evGW@r2SCAN predicts that GaAlAsSb (P1) has a calculated largest energy gap near the Fermi level of 1.043 eV and a calculated highest occupied to lowest unoccupied eigenvalue gap of 1.043 eV. r²SCAN predicts that the point defect V<sub>Tl</sub><sup>×</sup> in Rb<sub>2</sub>NaTlF<sub>6</sub> (Fm-3m) (supercell size: 40 atoms) (remark: doubtful: the cell's symmetry or starting geometry may have kept it from a lower structure) has a mean outward relaxation of the nearest neighbours around the defect of -0.025 Å and a greatest distance moved by any host atom of 0.146 Å. HSE06 gives a neutral Te-on-Pb antisite in Pb2CdSeTe2 (P-3m1) (24-atom cell) a mean outward relaxation of the nearest neighbours around the defect of -0.004 Å and a greatest distance moved by any host atom of 0.449 Å. r²SCAN gives the point defect Ni<sub>Cu</sub> (site 2 of 2) in famatinite-type Cu<sub>3</sub>AsSe<sub>4</sub> (on 1 of 12 sublattice sites) an electronic density of states near the Fermi level (within about 0.4 eV) of 0.400 states/eV per atom. rev-vdW-DF2 predicts that Ba3Sr3BiSb2Cl3 (Cm) (remark: doubtful: it includes the strain energy of another functional's geometry) has an E<sub>form</sub> of -1.62 eV/atom. HISS predicts that the (001) facet of MnSe<sub>2</sub>O<sub>5</sub> (C2/c) (10.2-Å-thick slab) has a net magnetic moment μ of 0.62 Bohr magnetons per atom. MS-PBEl predicts that the (0001) facet of RhCo<sub>3</sub> (P6<sub>3</sub>/mmc) (8.1-Å-thick slab) has a work function φ of 4.79 eV. HSE06 gives the point defect La<sub>Er</sub> in NaCl-type ErS (on 1 of 16 sublattice sites) (remark: not the ground state) a highest spin moment of any atom of 2.909 Bohr magnetons.